ScPt$_2$Ga (P4/mmm, No. 123); PBEsol+SOC; electronic density of states near the Fermi level (within about 0.2 eV): 0.373 states/eV per atom
FeCoNi$_2$B$_4$ (Pm, No. 6), uniaxial strain ε = +1.5% along [100]; DFT-LDA; electronic density of states near the Fermi level (within about 0.2 eV): 0.449 states/eV per atom
ordered Ta$_{0.5}$Nb$_{0.5}$W$_3$ (P4/mmm, No. 123), (001) plane strained biaxially by +1%; r2SCAN meta-GGA (remark: doubtful: the k-mesh, or the interpolation on it, may be too coarse); electronic density of states near the Fermi level (within about 0.2 eV): 0.356 states/eV per atom
Ba2CaMnO6 (Fm-3m); rMS-RPBEl; electronic density of states near the Fermi level (within about 0.2 eV): 0.891 states/eV per atom; spin polarization around the Fermi energy: 96.80 %; highest spin moment of any atom: 2.028 μ_B
NbWCoCu (Pmm2, No. 25), in the unit cell of NbWIrCu; r2SCAN meta-GGA; electronic density of states near the Fermi level (within about 0.2 eV): 0.761 states/eV per atom; mean Fermi speed: 3.386 10⁵ m/s
HfVSe3Te (P3m1), on the lattice of HfTaSe3Te; r2SCAN+rVV10; electronic density of states near the Fermi level (within about 0.2 eV): 0.341 states/eV per atom; spin polarization around the Fermi energy: 78.79 %; highest spin moment of any atom: 1.534 μ_B
Ruddlesden-Popper Sr$_2$MoO$_4$, +3.6% [110]/[001] shear strain; HSE06 hybrid DFT (remark: doubtful: the cells may be in different spin or electronic states, so their differences needn't come from the stated change); electronic density of states near the Fermi level (within about 0.2 eV): 0.156 states/eV per atom
YPt$_4$Ag (F$\bar{4}$3m, No. 216); LDA (VWN); electronic density of states near the Fermi level (within about 0.2 eV): 0.676 states/eV per atom
PtNi4 (I4/m); DFT-LDA; electronic density of states near the Fermi level (within about 0.2 eV): 1.564 states/eV per atom; spin polarization around the Fermi energy: -71.21 %; highest spin moment of any atom: 0.619 μ_B
LiLaPt$_2$Al$_2$ (P$\bar{3}$m1, No. 164); LAK; electronic density of states near the Fermi level (within about 0.2 eV): 0.607 states/eV per atom
Ni$_3$PtCu$_4$ (P2/m, No. 10); r2SCAN meta-GGA; electronic density of states near the Fermi level (within about 0.2 eV): 0.667 states/eV per atom; spin polarization around the Fermi energy: -44.54 %; highest spin moment of any atom: 0.700 μ_B
LuSc$_2$ZnN (P4/mmm, No. 123); HSE06 hybrid DFT; electronic density of states near the Fermi level (within about 0.2 eV): 0.287 states/eV per atom; Voigt–Reuss–Hill shear modulus: 86.13 GPa; Young's modulus E in the Hill approximation: 203.7 GPa; elastic stiffness coefficient c$_{11}$: 209.7 GPa; elastic stiffness coefficient c$_{12}$: 66.85 GPa; elastic stiffness coefficient c$_{13}$: 44.50 GPa